a-InGaZnO₄ obtained at a quenching rate of 3 K ps⁻¹, O atom (bonded to 1 Ga and 3 Zn at 1.85 to 2.12 Å), pristine, quenched model 7 by r2SCAN with semicore states (remark: such values missed their lab check; a learned potential made the glass) => quadrupole coupling C_Q of ¹⁷O 1.47 MHz